DFT results

Cd5STe4 (C2/m) by GGA-PBEsol → formation energy -0.30 eV per atom
rhombohedral IrPt3Sb8 (iridium platinum antimonide) (R-3, #148) by MS-B86bl (remark: doubtful: it includes the strain energy of another functional's geometry) → formation energy -0.49 eV per atom
triclinic Zr2S3OI4 (P1, #1) by LDA (remark: doubtful: it includes the strain energy of another functional's geometry) → formation energy -1.51 eV per atom
hexagonal Ti6BP2 (P-62m, #189) by r2SCAN-L (remark: doubtful: it includes the strain energy of another functional's geometry) → formation energy -0.95 eV per atom
triclinic PbGeSi14C4 (P1, #1) by GGA-PBEsol (remark: doubtful: it relaxed to a cell whose proportions differ from the given one's by over 8%) → formation energy 0.29 eV per atom
hexagonal Hf2As (hafnium arsenide) (P-62m, #189) by HSE06 (remark: doubtful: it includes the strain energy of another functional's geometry) → formation energy -0.84 eV per atom
monoclinic intermetallic TaNb2W3Al2 (C2, #5) by rev-vdW-DF2 (remark: doubtful: it includes the strain energy of another functional's geometry) → formation energy -0.08 eV per atom
AgCuIn2S4 (I-42m) by N12 → formation energy -0.39 eV per atom
orthorhombic intermetallic RuIrCo3 (Imm2, #44) by SevenNet-0 (machine-learned potential) → formation energy 0.06 eV per atom
orthorhombic intermetallic TaMo7W (Imm2, #44) by SevenNet-0 (machine-learned potential) → formation energy -0.09 eV per atom
A15 Ta3Au by PET-OMAD-S (machine-learned potential) → formation energy -0.08 eV per atom
orthorhombic intermetallic Mg2Ag3PdZn2 (Fmmm, #69) by GGA-PBEsol → formation energy -0.27 eV per atom
Ag3Sc2AlO6 (C2/m) by MACE-MPA-0+D3(BJ) (machine-learned potential) → formation energy -2.31 eV per atom
monoclinic ordered MgHf0.5Ti1.5O5 (Cm, #8) by HSE06 → formation energy -3.20 eV per atom
orthorhombic Ba2CaTi3F18 (barium calcium titanium fluoride) (Immm, #71) by vdW-DF-cx (remark: doubtful: it includes the strain energy of another functional's geometry) → formation energy -3.83 eV per atom
orthorhombic intermetallic PdAu4Al (Amm2, #38) by N12 (remark: doubtful: it includes the strain energy of another functional's geometry) → formation energy -0.24 eV per atom